Calculated properties

aqueous conversion of [Cu(C6H8N3O2)(H2O)4]⁺ (octahedral, doublet, ligand bound by 1 amine N and 1 ring N, protonated at ring N) to [Cu(C6H8N3O2)(H2O)3]⁺ (square pyramidal, doublet, ligand bound by 1 amine N and 1 ring N, protonated at ring N), balanced by liquid water; ligand, in any protonation state: L-histidinate
functional: PBE0-D3(BJ)/SMD//B3LYP-D4 with no outer waters
remark: not checked against measurements
standard Gibbs energy change (ΔG°, 25 °C): 2.2 kJ mol⁻¹

amorphous In-Ga oxide (In:Ga = 1:1), O atom (bonded to 1 In and 2 Ga; 3.04 Å from the defect) at an O vacancy (charge 0; the missing O was bonded to 3 Ga; nearest metals Ga at 1.4 Å, Ga at 1.9 Å, Ga at 2.3 Å, In at 3.4 Å and Ga at 3.7 Å)
functional: r²SCAN
remark: not checked against measurements; a learned potential made the glass; with the core hole its sign may differ
initial-state O 1s core-level shift (CLS) from the mean O binding energy in the defect-free film: -0.28 eV
O 1s binding energy shift without final-state effects, relative to the same atom in the absence of the defect: -0.03 eV

added La atom in a-In2O3, charge +3, mean over cells
functional: r2SCAN+rVV10 on r2SCAN geometries
remark: not checked against measurements; a learned potential made the glass; a lower path may be missing
E_m (10 Å, from lowest-energy site): 3.97 eV

H transfer from adsorbed HCOOH to adsorbed acac, giving Hacac* + HCOO*, on Pt(111), Hacac: acetylacetone (enol), acac: acetylacetonate
functional: harmonic transition-state theory on optB88-vdW//rev-vdW-DF2
remark: the same calculation in rev-vdW-DF2 missed its lab check on barriers
log10 of the forward reaction rate per site in s⁻¹ at unit coverages and 200 °C: 12.8
log10 of the forward reaction rate per site in s⁻¹ at unit coverages and 300 °C: 12.7
log10 of the forward reaction rate per site in s⁻¹ at unit coverages and 400 °C: 12.6
log₁₀(k_−1/s⁻¹), reverse step, per site with θ = 1 for each reacting adsorbate, T = 300 °C: 10.7

adsorbate-free (100) surface of Si0.5Ge0.5 with p(2×2)-ordered tilted dimers, C atom (bonded to H and 2 C, and to Si of the surface) of intact adsorbed Ru(EtCp)2, coverage 0.82 per nm²
functional: PBEsol ΔSCF on r2SCAN+rVV10 geometries
remark: its lab check passed, but had no case like this; one random arrangement of the alloy; partly dissociated, with a bond stretched by over 18%
C 1s binding energy (referenced to the vacuum level of the adsorbate-free surface, calibrated to one measured line): 289.36 eV

hexagonal La2O3 (space group P-3m1), Fe on La's site, net spin 5 μB at charge 0 and 4 μB at charge -1
functional: HSE
trap level E_t − E_v (-/0): 3.10 eV
trap depth E_c − E_t (-/0): 2.14 eV

corundum (aluminum(III) oxide), defect pair of chlorine substituting for oxygen and chlorine substituting for oxygen, charge +1, spin 1/2, about C1 symmetry, nucleus: O with 4 Al at 1.87 to 1.97 Å, 2.61 Å from the atom with the most spin
functional: HSE
remark: this charge is never the stable one
isotropic ¹⁷O hyperfine constant A_iso: -122 MHz
uniaxial hyperfine constant b of the oxygen-17 nucleus (A∥ = a + 2b): -12.0 MHz
¹⁷O NQCC: 2.19 MHz
asymmetry of the EFG tensor: 0.54
integrated spin magnetization in the atom's Voronoi volume: 0.096 electrons
net s-electron spin within the atom's projector augmented-wave sphere: 0.013 electrons

am-InGaZnO4, Zn atom (bonded to 5 O; 3.72 Å from the defect) at an O vacancy with one H 3.4 Å away (charge -1; as H on metal; the missing O was bonded to 3 In and 1 Ga; the metals nearest to the vacant site are Ga at 1.5 Å, Zn at 1.9 Å, Ga at 2.2 Å, Zn at 3.2 Å and Ga at 3.3 Å)
functional: r²SCAN
remark: such values missed their lab check; a learned potential made the glass; metals trap two of the electrons, and in HSE06 such forms are almost never as stable as charge +1
C_Q (e²qQ/h) of ⁶⁷Zn: -4.3 MHz
asymmetry η_Q of the quadrupole coupling tensor: 0.89

MoF6 adsorbed on Mo(321) precovered with 10.8 NH per nm², 1.11 nm² cell
functional: rev-vdW-DF2
nearest-neighbour F_ads–Mo_surf distance: 2.26 angstrom
longest molybdenum-fluorine bond length in the adsorbate: 2.03 angstrom

clean W(110) surface, surface W atom (bonded to 10 W, and to N of the adsorbate; 0.1 Å above the adsorbate-free surface's top heavy atom) beside intact adsorbed NF3, coverage 0.88 per nm²
functional: RPBE ΔSCF on r2SCAN+rVV10 geometries
remark: its lab check passed, but had no case like this; at best metastable, as a reacted form is lower
BE(W 4f7/2) relative to the Fermi edge with single-line experimental calibration: 31.19 eV
W 4f7/2 relative binding energy (substrate line set to zero): -0.20 eV

zinc-blende aluminum monophosphide, lanthanum substituting for aluminum, neutral, 1e20 defects/cm³, 300 K, relaxation-time approximation
functional: PBEsol (partly with r2SCAN force constants) + T-matrix and Boltzmann transport
remark: the same calculation in r2SCAN missed its lab check; from a small supercell, whose images affect the defect strongly
upper cutoff frequency for 50% of the cumulative phonon thermal conductivity: 3.8 THz
MFP at the 50% point of the phonon thermal conductivity accumulation function: 69 nm

rhodium aluminide (RhAl) (space group #221), sodium diffusion by exchange with a vacancy, on Al's site, paired with a vacancy of Al
functional: optB86b-vdW on r2SCAN geometries
remark: the same calculation in r2SCAN missed its lab check; an upper bound
E_a for diffusion at constant c_v: 2.12 eV